{"compound": "α-cristobalite SiO2(101) with 4.9 single silanols per nm²", "system": "C atom (in C2H6Ga; bonded to 2 H, C and Ga) of the adsorbed product of the step O-GaEt2* → O-GaHEt* + CH2=CH2 (earlier: GaEt3 binds at O-H and loses Et as C2H6), coverage 0.61 per nm²", "method": "PBEsol ΔSCF on r2SCAN+rVV10 geometries", "remark": "not checked against measurements; the product may have lower forms", "ΔBE(C 1s) relative to C bonded to 2 H, C and Ga in gaseous GaEt3 [eV]": 0.03}
{"compound": "hydroxylated monoclinic HfO2(-111), with 2.3 terminal OH and 2.3 bridging OH per nm²", "system": "C atom (in C4H13N2OSn; bonded to 3 H and N; one of 4 alike) of the adsorbed product of the step O-Sn(NMe2)3* + H2O → O-Sn(NMe2)2(OH)* + HNMe2 (earlier: Sn(NMe2)4 binds at O-H and loses NMe2 as HNMe2), coverage 0.76 per nm²", "method": "r2SCAN ΔSCF on r2SCAN+rVV10 geometries", "remark": "not checked against measurements; the product may have lower forms", "carbon 1s binding energy minus that of carbon bonded to 3 hydrogen atoms and one nitrogen atom in gaseous Sn(NMe2)4 [eV]": -0.13, "initial-state component of the C 1s chemical shift with respect to C with one N and 3 H neighbours in tetrakis(dimethylamido)tin(IV) vapour [eV]": 0.60, "relaxation contribution to the C 1s BE shift relative to C bonded to 3 H and N in the free Sn(NMe2)4 molecule [eV]": -0.73}
{"compound": "Si(100)-(2×1) with every dimer capped by one OH and one H, the OH groups aligned on one side of the row", "system": "C atom (in a molecule with no bond to the surface; bonded to 3 H and Si; one of 3 alike) of intact adsorbed SiMe3(OEt), θ = 0.85 nm⁻²", "method": "r2SCAN ΔSCF on r2SCAN+rVV10 geometries", "remark": "not checked against measurements; the surface is metastable, as it has a lower form", "core-level C 1s binding-energy shift (relative to C bonded to 3 H and Si in gaseous SiMe3(OEt)) [eV]": -0.25, "initial-state part of the C 1s shift (relative to C bonded to 3 H and Si in gaseous SiMe3(OEt)) [eV]": 0.73, "final-state (screening) part of the C 1s shift (relative to C bonded to 3 H and Si in gaseous SiMe3(OEt)) [eV]": -0.98}
{"compound": "clean (1̄11)-oriented monoclinic ZrO₂ surface", "system": "C atom (bonded to 3 H and N; one of 4 alike) of intact adsorbed Hf(NEtMe)4, θ = 0.75 nm⁻²", "method": "r2SCAN ΔSCF on r2SCAN+rVV10 geometries", "remark": "not checked against measurements", "C 1s binding-energy shift relative to gas-phase Hf(NEtMe)4 (C bonded to 3 H and N), averaged over 4 atoms of this kind [eV]": -0.81, "initial-state contribution to the C 1s core-level binding-energy shift relative to C bonded to 3 H and N in gaseous Hf(NEtMe)4, averaged over 4 such atoms [eV]": 0.39, "C 1s core-level shift, final-state (screening) term, referenced to the average over 4 C bound to 3 H and N in gaseous TEMAH [eV]": -1.20}
{"compound": "β-Si₃N₄ (0001) surface without adsorbates", "system": "C atom (bonded to 2 C and Co) of intact adsorbed dicobalt hexacarbonyl tert-butylacetylene, θ = 0.67 nm⁻²", "method": "r2SCAN ΔSCF on r2SCAN+rVV10 geometries", "remark": "not checked against measurements; the surface is metastable, as it has a lower form; partly dissociated, with a bond stretched by over 18%; at best metastable, as a reacted form is lower; a bond of the surface opens", "core-level C 1s binding-energy shift (relative to C bonded to 2 C and 2 Co in gaseous CCTBA) [eV]": -1.93, "initial-state part of the C 1s shift (relative to C bonded to 2 C and 2 Co in gaseous CCTBA) [eV]": -0.84, "final-state (screening) part of the C 1s shift (relative to C bonded to 2 C and 2 Co in gaseous CCTBA) [eV]": -1.09}
{"compound": "bare amorphous Al2O3", "system": "C atom (in CF; bonded to F, and to O and Al of the surface) of reacted CF2 (split into CF (on Al and O) and F (on Al)), coverage 0.90 per nm²", "method": "HSE06 ΔSCF on r2SCAN+rVV10 geometries", "remark": "not checked against measurements; one small patch, and a learned potential made the glass; other products may be lower; less sure, as electrons probably drifted into a level that the hole pulls down", "C 1s binding energy shift relative to C bonded to 2 F in gas-phase CF₂ [eV]": -3.02}
{"compound": "bare, unpassivated (110) GaAs", "system": "C atom (bonded to 3 H and N; one of 4 alike) of intact adsorbed SiMe2(NMe2)2, θ = 0.74 nm⁻²", "method": "PBEsol ΔSCF on r2SCAN+rVV10 geometries", "remark": "not checked against measurements", "C 1s core-level binding energy minus that of C bonded to 3 H and one N in SiMe2(NMe2)2(g) [eV]": -0.14}
{"compound": "hydroxylated wurtzite ZnO(10-10), with 3.0 terminal OH, 3.0 bridging OH and 3.0 H2O per nm²", "system": "C atom (in C5H7O2; bonded to 3 H and C; one of 2 alike) of reacted acetylacetone (enol) (split into C5H7O2 (on Zn) and H (on O)), coverage 0.75 per nm²", "method": "r2SCAN ΔSCF on r2SCAN+rVV10 geometries", "remark": "not checked against measurements; other products may be lower", "core-level C 1s binding-energy shift relative to C bonded to 3 H and C in gaseous Hacac, a mean over 2 such atoms [eV]": -1.06, "initial-state part of the C 1s shift (relative to C bonded to 3 H and C in gaseous Hacac, a mean over 2 such atoms) [eV]": 0.06, "final-state (screening) part of the C 1s shift (relative to C bonded to 3 H and C in gaseous Hacac, a mean over 2 such atoms) [eV]": -1.12}
{"compound": "bare β-Ga2O3(010)", "system": "C atom (bonded to 3 H and N; 2.3 Å above the adsorbate-free surface's top heavy atom) of intact adsorbed HfCp(NMe2)3, coverage 0.73 per nm²", "method": "r2SCAN ΔSCF on r2SCAN+rVV10 geometries", "remark": "not checked against measurements; the surface is metastable, as it has a lower form; partly dissociated, with a bond stretched by over 18%; a bond of the surface opens", "C 1s core-level shift relative to C bonded to 3 H and one N in gas-phase CpHf(NMe2)3 [eV]": -0.25, "initial-state shift ΔE_init(C 1s) relative to C bonded to 3 H and N in a free CpHf(NMe2)3 molecule [eV]": 0.83, "final-state (relaxation) contribution to the C 1s binding-energy shift vs C bound to 3 H and one N in gaseous CpHf(NMe2)3 [eV]": -1.08}
{"compound": "SiO₂/4H-SiC (polar faces, model 2)", "system": "C atom (bonded to 1 H at 1.09 Å, 1 C at 1.68 Å and 2 Si at 1.86 Å; 0.5 Å from the defect's centre; 0.1 Å into the amorphous SiO2 from the interface at the Si face (0001) of 4H-SiC) at a C dangling bond (backed by three Si, a C adatom over a second-layer C) with added H (charge +2; 0.5 Å into the amorphous SiO2 from the interface at the Si face (0001) of 4H-SiC) in a stack", "method": "PBEsol ΔSCF on HSE06 geometries", "remark": "atoms' shifts narrowly missed their lab check; one small model of the interface; the defect has rebonded away from its first site; a final state kept from drawing electrons into an empty level", "ΔE_B(C 1s) relative to the same atom in the defect-free system [eV]": 2.19, "initial-state contribution to the C 1s core-level shift relative to the same atom without the defect [eV]": 2.03, "final-state relaxation contribution to the C 1s BE shift vs. the same atom with no defect [eV]": 0.16}
{"compound": "hydroxylated (001) face of anatase-phase TiO₂ bearing 4.7 terminal OH groups per square nanometer", "system": "C atom (bonded to 3 H and Si; one of 3 alike) of intact adsorbed trimethyl(pyrrolidino)silane, θ = 0.78 nm⁻²", "method": "PBEsol ΔSCF on r2SCAN+rVV10 geometries", "remark": "not checked against measurements; the real surface's full reconstruction is left out; at best metastable, as a reacted form is lower", "core-level C 1s binding-energy shift (relative to C bonded to 3 H and Si in gaseous SiMe3(NC4H8)) [eV]": -0.26}